{"formula": "dissociative attachment of a free electron to ZrCl3(OCH2CF3) (gas phase, products ZrCl2(OCH2CF3)⁻ and Cl)", "xc": "r2SCAN-D4//ωB97X-D3(BJ)", "remark": "not checked against measurements", "reaction threshold energy from thermochemistry at 0 K [eV]": 4.03}
{"formula": "dissociative attachment of a free electron to HOCl (gas phase, products ClO⁻ and H)", "xc": "r2SCAN-D4//ωB97X-D3(BJ)", "remark": "not checked against measurements", "reaction threshold energy from thermochemistry at 0 K [eV]": 1.70}
{"formula": "the gas-phase dissociative ionization e⁻ + Hf(NEtMe) → Hf⁺ + NEtMe + 2 e⁻", "xc": "CCSD(T)//ωB97X-D3(BJ)", "remark": "not checked against measurements; an atom's spin-orbit lowering may be too small", "reaction threshold energy from thermochemistry at 0 K [eV]": 10.42}
{"formula": "gas-phase dissociative electron attachment e⁻ + SbH2(NEtMe) → SbH2 + NEtMe⁻", "xc": "ωB97M-V//ωB97X-D3(BJ)", "remark": "not checked against measurements", "reaction threshold energy from thermochemistry at 0 K [eV]": 1.41}
{"formula": "the gas-phase dissociative ionization e⁻ + C2HF3 → CHF=CF⁺ + F + 2 e⁻", "case": "parent molecule: trifluoroethylene", "xc": "r2SCAN-D4//ωB97X-D3(BJ)", "remark": "a ground state's spin is unsure", "reaction threshold energy from thermochemistry at 0 K [eV]": 15.23}
{"formula": "fragmentation of the vapor-phase THF complex ZrF4(C4H8O) on electron capture into a ZrF4⁻ ion and a THF molecule", "case": "thf: tetrahydrofuran", "xc": "PBE0-D3(BJ)//ωB97X-D3(BJ)", "remark": "not checked against measurements", "reaction threshold energy from thermochemistry at 0 K [eV]": 0.36}
{"formula": "gas-phase negative ion formation via e⁻ + PHCl2 → PCl2 + H⁻", "xc": "CCSD(T)//ωB97X-D3(BJ)", "remark": "not checked against measurements", "reaction threshold energy from thermochemistry at 0 K [eV]": 2.34}
{"formula": "gas-phase dissociative electron attachment e⁻ + Ta(NtBu)H → Ta(NtBu) + H⁻", "xc": "B2GP-PLYP-D3(BJ)//ωB97X-D3(BJ)", "remark": "not checked against measurements; a ground state's spin is unsure; lacks the spin-orbit correction", "reaction threshold energy from thermochemistry at 0 K [eV]": 2.08}
{"formula": "the gas-phase dissociative ionization e⁻ + AsMe2 → AsMe⁺ + CH3 + 2 e⁻", "xc": "CCSD(T)//ωB97X-D3(BJ)", "remark": "not checked against measurements", "reaction threshold energy from thermochemistry at 0 K [eV]": 11.09}
{"formula": "gas-phase dissociative ionization e⁻ + Ir(C5Me5)(CO) → Ir(C5Me5)⁺ + CO + 2 e⁻", "xc": "PBE0-D3(BJ)//ωB97X-D3(BJ)", "remark": "not checked against measurements; a ground state's spin is unsure", "reaction threshold energy from thermochemistry at 0 K [eV]": 8.76}
{"formula": "the gas-phase dissociative electron attachment e⁻ + tBuCHO → tBu + HCO⁻", "case": "parent molecule: 2,2-dimethylpropanal", "xc": "r2SCAN-D4//ωB97X-D3(BJ)", "remark": "not checked against measurements", "reaction threshold energy from thermochemistry at 0 K [eV]": 2.85}
{"formula": "H⁺ fragment ion production via e⁻ + SiH(OH) → Si(OH) + H⁺ + 2e⁻ in the gas phase", "xc": "B2GP-PLYP-D3(BJ)//ωB97X-D3(BJ)", "remark": "not checked against measurements", "reaction threshold energy from thermochemistry at 0 K [eV]": 16.62}
{"formula": "breakup of a free Mo(OH) molecule into atomic molybdenum and OH⁻ on electron capture", "xc": "ωB97M-V//ωB97X-D3(BJ)", "remark": "not checked against measurements", "reaction threshold energy from thermochemistry at 0 K [eV]": 1.91}
{"formula": "reaction Ti(GeH3)Cl3(g) + e⁻ → Ti(GeH3)Cl2⁺(g, rearranged) + Cl⁻(g) + e⁻", "xc": "ωB97M-V//ωB97X-D3(BJ)", "remark": "not checked against measurements; a ground state's spin is unsure", "reaction threshold energy from thermochemistry at 0 K [eV]": 8.42}
{"formula": "gas-phase dissociative ionization e⁻ + MoCl5(SMe2) → MoCl4(SMe2)⁺ + Cl + 2 e⁻", "xc": "r2SCAN-D4//ωB97X-D3(BJ)", "remark": "not checked against measurements", "reaction threshold energy from thermochemistry at 0 K [eV]": 9.92}
{"formula": "the gas-phase dissociative ionization e⁻ + SnCl3(NMe2) → SnCl3⁺ + NMe2 + 2 e⁻", "xc": "r2SCAN-D4//ωB97X-D3(BJ)", "remark": "not checked against measurements", "reaction threshold energy from thermochemistry at 0 K [eV]": 10.95}
{"formula": "Br⁺ fragment ion production via e⁻ + TaBr5 → TaBr4 + Br⁺ + 2e⁻ in the gas phase", "xc": "B2GP-PLYP-D3(BJ)//ωB97X-D3(BJ)", "remark": "not checked against measurements", "reaction threshold energy from thermochemistry at 0 K [eV]": 14.71}
{"formula": "gas-phase ion-pair formation e⁻ + SnH2(PMe3) → SnH(PMe3)⁺ + H⁻ + e⁻", "xc": "ωB97M-V//ωB97X-D3(BJ)", "remark": "not checked against measurements", "reaction threshold energy from thermochemistry at 0 K [eV]": 7.80}
{"formula": "gas-phase dissociative electron attachment e⁻ + CH2FCHF → CHF=CHF + H⁻", "case": "parent molecule: 1,2-difluoroethyl radical", "xc": "B2GP-PLYP-D3(BJ)//ωB97X-D3(BJ)", "remark": "not checked against measurements", "reaction threshold energy from thermochemistry at 0 K [eV]": 1.11}
{"formula": "the gas-phase dissociative ionization e⁻ + BCl2(OH) → BCl2⁺ + OH + 2 e⁻", "xc": "r2SCAN-D4//ωB97X-D3(BJ)", "remark": "not checked against measurements", "reaction threshold energy from thermochemistry at 0 K [eV]": 13.51}
{"formula": "gas-phase dissociative electron attachment e⁻ + TaCl3(OtBu) → TaCl2(OtBu)⁻ + Cl", "xc": "B2GP-PLYP-D3(BJ)//ωB97X-D3(BJ)", "remark": "not checked against measurements", "reaction threshold energy from thermochemistry at 0 K [eV]": 3.59}
{"formula": "the gas-phase dissociative electron attachment e⁻ + Al(C5Me5) → Al⁻ + C5Me5", "xc": "r2SCAN-D4//ωB97X-D3(BJ)", "remark": "not checked against measurements", "reaction threshold energy from thermochemistry at 0 K [eV]": 3.07}
{"formula": "gas-phase dissociative ionization e⁻ + SnH3(NMe2) → SnH2(NMe2) + H⁺ + 2 e⁻", "xc": "B2GP-PLYP-D3(BJ)//ωB97X-D3(BJ)", "remark": "not checked against measurements", "reaction threshold energy from thermochemistry at 0 K [eV]": 16.47}
{"formula": "gas-phase dissociative electron attachment e⁻ + SiPhF2 → SiF2⁻ + Ph", "xc": "PBE0-D3(BJ)//ωB97X-D3(BJ)", "remark": "not checked against measurements", "reaction threshold energy from thermochemistry at 0 K [eV]": 1.86}
{"formula": "gas-phase ion-pair formation e⁻ + RhCp(NH3) → Rh(NH3)⁺ + Cp⁻ + e⁻", "xc": "B2GP-PLYP-D3(BJ)//ωB97X-D3(BJ)", "remark": "not checked against measurements", "reaction threshold energy from thermochemistry at 0 K [eV]": 7.66}
{"formula": "the gas-phase ion-pair formation e⁻ + AlF → Al⁺ + F⁻ + e⁻", "xc": "r2SCAN-D4//ωB97X-D3(BJ)", "remark": "not checked against measurements", "reaction threshold energy from thermochemistry at 0 K [eV]": 9.70}
{"formula": "the gas-phase dissociative electron attachment e⁻ + InH2(NEtMe) → InH(NEtMe)⁻ + H", "xc": "ωB97M-V//ωB97X-D3(BJ)", "remark": "not checked against measurements", "reaction threshold energy from thermochemistry at 0 K [eV]": 1.42}
{"formula": "the gas-phase dissociative ionization e⁻ + AlHBr2 → AlBr2⁺ + H + 2 e⁻", "xc": "B2GP-PLYP-D3(BJ)//ωB97X-D3(BJ)", "remark": "not checked against measurements", "reaction threshold energy from thermochemistry at 0 K [eV]": 10.92}
{"formula": "the gas-phase dissociative electron attachment e⁻ + HfH3(SH) → HfH3 + SH⁻", "xc": "B2GP-PLYP-D3(BJ)//ωB97X-D3(BJ)", "remark": "not checked against measurements", "reaction threshold energy from thermochemistry at 0 K [eV]": 2.20}
{"formula": "gas-phase dissociative ionization e⁻ + InMe2Et → InMe2⁺ + C2H5 + 2 e⁻", "xc": "r2SCAN-D4//ωB97X-D3(BJ)", "remark": "not checked against measurements", "reaction threshold energy from thermochemistry at 0 K [eV]": 8.06}
{"formula": "gas-phase dissociative ionization e⁻ + In(allyl)Me → In(allyl) + CH3⁺ + 2 e⁻", "xc": "B2GP-PLYP-D3(BJ)//ωB97X-D3(BJ)", "remark": "not checked against measurements; a structure keeps a stray imaginary mode", "reaction threshold energy from thermochemistry at 0 K [eV]": 10.48}
{"formula": "dipolar dissociation (DD) channel e⁻ + SeOF4 → F⁻ + [SeOF3]⁺ + e⁻ (gas phase)", "xc": "B2GP-PLYP-D3(BJ)//ωB97X-D3(BJ)", "remark": "not checked against measurements", "reaction threshold energy from thermochemistry at 0 K [eV]": 9.87}